Calculated properties

[vdW-DF2] Al2ScN3 (P3m1): hole effective mass (harmonic mean over directions) = 2.001 m0
[DFT-LDA] K2CaC2O6 (#166), biaxially strained by -1.5% in the (0001) plane: hole effective mass (harmonic mean over directions) = 1.930 m0, strain-induced change in total energy = 2.661 meV atom⁻¹, average in-plane stress (σ_xx + σ_yy)/2 (tensile > 0) = -2.222 GPa
[DFT (PBE)] YTaO4 (yttrium tantalate) (#4), biaxially strained by +2.4% in the (001) plane (remark: doubtful): hole effective mass (harmonic mean over directions) = 2.132 m0
[DFT-LDA] InAlS3 (#155): hole effective mass (harmonic mean over directions) = 0.632 m0, arithmetic mean of the Voigt and Reuss shear moduli = 38.44 GPa, Young's modulus E in the Hill approximation = 101.7 GPa, elastic stiffness coefficient c11 = 157.9 GPa, elastic stiffness coefficient c12 = 80.12 GPa
[GFN1-xTB (tight binding)] ordered W0.5Mo0.5S1.5Se0.5 (#160), biaxially strained by -1.5% in the (0001) plane: hole effective mass (harmonic mean over directions) = 1.277 m0
[mBJ] AlBN2 (P3m1): hole effective mass (harmonic mean over directions) = 0.984 m0
[r2SCAN meta-GGA] ordered Cd0.4Mg0.6S0.6Se0.4 (#160): hole effective mass (harmonic mean over directions) = 0.612 m0
[r²SCAN+rVV10] TeTiO4 (#65): hole effective mass (harmonic mean over directions) = 1.654 m0
[DFT-LDA] TiSi3O8 (#12): hole effective mass (harmonic mean over directions) = 1.439 m0
[DFT (PBEsol)] CO2 (carbon dioxide) (#180), pressurized to 12 GPa (remark: doubtful): hole effective mass (harmonic mean over directions) = 1.515 m0
[DFT (PBE)] TaSbO5 (#38): hole effective mass (harmonic mean over directions) = 2.034 m0, highest Gamma-point phonon wavenumber of the calculated cell = 961.3 cm⁻¹
[r2SCAN meta-GGA] WMoO6 (Amm2), +1.5% uniaxial strain along [010] (remark: doubtful): hole effective mass (harmonic mean over directions) = 1.658 m0
[DFT (PBE)] Y2CdS4 (I-42d): hole effective mass (harmonic mean over directions) = 0.904 m0
[DFT-LDA] TaNb2VO10 (#6): hole effective mass (harmonic mean over directions) = 2.172 m0
[mBJ] ordered Ba0.5Sr0.5HfO3 (#44), with the lattice vectors of BaSrTi2O6 (remark: doubtful): hole effective mass (harmonic mean over directions) = 7.418 m0
[RPBE] antifluorite lithium telluride (#225), pressurized to 1 GPa: hole effective mass (harmonic mean over directions) = 0.482 m0